Simulation summary

HSE06+rVV10 on r2SCAN+rVV10 geometries run on one Co atom on free-standing graphene with a six-atom hole (one ring) whose 6 rim atoms are replaced by O (remark: the same calculation in r2SCAN+rVV10 missed its lab check) finished: E_b at the lowest-energy site, relative to the free atom (positive = bound) = 0.73 eV, energy of the transition state for crossing the sheet, with the free atom as zero = 0.68 eV, most favourable site energy, adatom on the perfect sheet taken as zero = -0.45 eV, ΔE_TS for passing through the sheet (ref. adatom on pristine sheet) = 0.95 eV
detailed balance with unit sticking on RPBE//rev-vdW-DF2 run on SiO on (110)-oriented tetragonal MoSi2 with a mixed Mo/Si terminating layer (remark: the same calculation in rev-vdW-DF2 missed its lab check on binding energies) finished: lg(k_des/s⁻¹) at T = 200 °C = -0.8, lg(k_des/s⁻¹) at T = 300 °C = 2.2, lg(k_des/s⁻¹) at T = 400 °C = 4.3
HSE06 at r2SCAN's lattice run on C-type O3Y2, Si_{Y}-Al_{Y} associate, charge -1, C1 symmetry, local vibrational mode: the highest of 5 found about its light atoms (remark: its lab check passed, but had no case like this; the structure may be metastable in r2SCAN) finished: harm. freq. = 715 cm-1
harmonic transition-state theory on optB88-vdW//rev-vdW-DF2 run on cyclo[C(CH2CH3)CH2CH2CHCHCH]* → cyclo[C(CH2CH3)CH2CHCHCHCH]* + H* on Mo(321) (remark: the same calculation in rev-vdW-DF2 missed its lab check on barriers) finished: log₁₀ of the forward rate constant k_f (s⁻¹) at 200 °C = 9.0, log₁₀ of the forward rate constant k_f (s⁻¹) at 300 °C = 9.8, log₁₀ of the forward rate constant k_f (s⁻¹) at 400 °C = 10.3, common logarithm of the rate constant of the back reaction in s⁻¹ per site, at 300 °C and unit coverages = 4.1, log10 of the reaction probability per gas-surface collision at 300 °C = 0.0
LAK on r2SCAN geometries run on amorphous InGaZnO4 quenched at 3 K/ps, In atom (bonded to 6 O; 3.42 Å from the defect) at an O vacancy (charge 0; the missing O was bonded to 1 In, 1 Ga and 1 Zn; nearest metals Ga at 1.5 Å, Zn at 1.8 Å, In at 1.8 Å, In at 3.4 Å and Zn at 3.4 Å) (remark: such values missed their lab check, which had only other elements; a learned potential made the glass) finished: ¹¹⁵In NQCC (C_Q) = 341 MHz
ωB97M-V//r2SCAN+rVV10 run on SiH2 adsorbed on Si(100)-(2×1), with one Cl on each dimer atom, coverage 0.85 per nm², reacted: SiH2Cl (with Cl from the surface, on Si) (remark: not checked against measurements; other products may be lower) finished: reactive adsorption energy E_ads vs. gas-phase adsorbate (more negative = stronger binding) = -2.67 eV
r2SCAN + Landauer transport run on Co at the Σ5 (210)[001] symmetric tilt grain boundary of Ir (fcc), on Ir sites, solute coverage 6.05 atoms/nm² (remark: this method missed its lab check on pure metals' clean boundaries; the functionals differ widely on the added resistance; what a magnetic solute adds depends strongly on the functional; may not be converged) finished: Δγ_GB (specific resistance change from the clean GB) = 0.335 fΩ m², specific resistance = 0.791 fΩ m², average probability of electron reflection = 61.9 %, Landauer conductance per unit area = 0.7823 ×10¹⁵ S/m²
ωB97M-V without VV10//ωB97X-D3(BJ) run on gaseous AlMeEt, name: ethyl(methyl)aluminium finished: dipole moment = 0.32 D
scalar-relativistic ωB97M-V run on isolated neutral Pt–Hg diatomic system, CM-frame energies, classical scattering off the repulsive wall of the lowest electronic state found (remark: not checked against measurements) finished: elastic momentum-transfer cross section Q_m at 100 eV = 5.98 Å², elastic momentum-transfer cross section Q_m at 300 eV = 3.97 Å², elastic momentum-transfer cross section Q_m at 1000 eV = 2.34 Å², elastic momentum-transfer cross section Q_m at 3000 eV = 1.36 Å²
ωB97X-D3(BJ) run on gaseous NbH3⁺, doublet, cation of: niobium trihydride finished: ZPE correction = 0.468 eV
transition-state theory on optB88-vdW//r2SCAN+rVV10 run on bare Ru(0001), reaction HfCp(NMe2)3 → C11H22HfN3* + H* (by C-H scission; HfCp(NMe2)3 = (cyclopentadienyl)tris(dimethylamido)hafnium) at a full inhibitor layer of bis(dimethylamino)dimethylsilane (bound by SiMe2(NMe2)2 → SiC6H17N2* + ½ H2; 1.9 per nm²), less one molecule per cell,, 1.57 nm² cell, gas at 10 Pa (remark: not checked against measurements; assumes that the H is carried off; with estimated vibrations) finished: common logarithm of the net per-site reaction rate in s⁻¹ at 150 °C, competition from other reactions ignored = 4.1, common logarithm of the net per-site reaction rate in s⁻¹ at 250 °C, competition from other reactions ignored = 4.0, common logarithm of the net per-site reaction rate in s⁻¹ at 350 °C, competition from other reactions ignored = 2.9
r2SCAN ΔSCF on r2SCAN+rVV10 geometries run on hydroxylated monoclinic HfO2(-111) surface (2.3 terminal OH/nm², 2.3 bridging OH/nm²), N atom (bonded to 2 C and Hf) of intact adsorbed Hf(NEtMe)4, at a coverage of 0.76/nm² (remark: its lab check passed, but had no case like this) finished: N 1s core ionization energy (relative to the vacuum level of the surface with no adsorbate, calibrated using one experimental peak) = 402.32 eV
r2SCAN run on 4H-SiC (space group P63mc), interstitial Pt, net spin 1 μB at charge +1 and 0 μB at charge 0 (remark: such barriers missed their lab check, and real ones can be far lower) finished: classical barrier for electron capture at charge state +1 (configuration-coordinate diagram) = 0.81 eV, Marcus barrier height for electron trapping at the defect with charge +1 = 1.09 eV, classical hole-capture energy barrier from the crossing of the configuration-coordinate curves, initial charge 0 = 0.17 eV, Marcus hole-capture barrier, q = 0 = 0.03 eV
LAK on r2SCAN geometries run on amorphous mixed oxide of indium, gallium and zinc in the atomic proportions 10:1:1, In atom (bonded to 5 O; to 6 O without the defect; 2.29 Å from the defect) at an O vacancy (charge 0; the missing O was bonded to 3 In; nearest metals In at 1.8 Å, In at 2.3 Å, In at 2.3 Å, In at 3.1 Å and In at 3.6 Å) (remark: such values missed their lab check, which had only other elements; a learned potential made the glass; it may ionize in a larger cell) finished: ¹¹⁵In NQCC (C_Q) = 340 MHz
HSE06 run on OZn, V_{Zn}-Cu_{Zn} associate, charge -2, spin 1/2, about Cs symmetry, nucleus: Zn with 4 O at 1.94 to 1.97 Å, 3.29 Å from the atom with the most spin finished: ⁶⁷Zn electric quadrupole coupling e²qQ/h = -1.49 MHz, EFG asymmetry (V_xx − V_yy)/V_zz = 0.07, spin density integrated over the atom's Voronoi cell = 0.000 electrons
DD-PBE0 on HSE06 geometries run on β-Si3N4 (space group P63/m), P on N's site, charge -1, spin 1/2, on the N site with 3 Si at a mean 1.74 Å, about C1 symmetry, nucleus: N with 3 Si at 1.70 to 1.75 Å, 1.75 Å from the atom with the most spin (remark: this charge is never the stable one) finished: a_iso(¹⁴N) = 79.6 MHz, ¹⁴N anisotropic hyperfine constant b (A∥ = a + 2b) = 3.44 MHz, spin density integrated over the atom's Voronoi cell = 0.095 electrons